- WS₂, W PKA, 2H polytype, coordination 6 to S, 150-atom box at 0 K, r2SCAN+rVV10-relaxed lattice, recoil direction about 3° from [101̄0], 65° away from a neighbour bond, impact parameter 1.4 Å relative to the W atom 2.8 Å ahead, single 35.7 eV recoil trajectory: r2SCAN molecular dynamics distance of the struck atom from its site (at 8.59 fs) 0.52 Å, distance of the struck atom from its site (at 12.48 fs) 0.74 Å, distance of the struck atom from its site (at 18.64 fs) 1.07 Å, distance of the struck atom from its site (at 27.71 fs) 1.52 Å, distance of the struck atom from its site (at 43.44 fs) 2.04 Å, distance of the struck atom from its site (at 62.55 fs) 2.31 Å